First-principles data

(-111)-oriented monoclinic ZrO2 after surface hydroxylation (4.5 × 10¹⁴ OH/cm² in bridging sites), surface Zr atom (bonded to 6 O, and to N of the adsorbate; 1.1 Å below the adsorbate-free surface's top heavy atom) beside intact adsorbed Zr(NMe2)4, surface coverage 0.75 nm⁻²; PBEsol ΔSCF on r2SCAN+rVV10 geometries (remark: its lab check passed, but had no case like this; its calibration, in a metal, may not carry over; a bond of the surface opens; less sure for a transition metal in a compound); core-level Zr 3d5/2 binding energy (from the vacuum level of the adsorbate-free surface, calibrated to one measured line): 186.00 eV